First-principles data

At the r²SCAN level, Zr8Pt8Au8O (Pm) (no spin) shows a volume of 17.8 Å³ per atom.